Formula & Space group & Case & Theory & Remark & Highest-frequency Γ mode without LO–TO splitting [cm⁻¹] \\
\hline
Cs$_{2}$GeP$_{2}$ & No. 72 & -2.4% biaxial strain in the (100) plane & HSEsol+SOC & without LO-TO splitting & 385 \\
Mg2EuAs2 & P-3m1 & -1% biaxial strain in the (0001) plane & GGA-PBEsol & without LO-TO splitting & 282 \\
BaIr$_{2}$Cu & No. 160 & - & r²SCAN & without LO-TO splitting & 223 \\
K2Li2PtO4 & C2/m & - & MACE-MPA-0 (machine-learned potential) & without LO-TO splitting & 645 \\
Na$_{2}$ZnSiSe$_{4}$ & No. 121 & - & GGA-PBEsol & without LO-TO splitting & 406 \\
D022 TaAl$_{3}$ & No. 139 & +1% biaxial strain in the (001) plane & r²SCAN & without LO-TO splitting & 354 \\
Au2In & I4/mmm & - & GGA-PBEsol & without LO-TO splitting & 151 \\
Hg2Zn2Se3Te & Cm & - & r²SCAN & without LO-TO splitting & 210 \\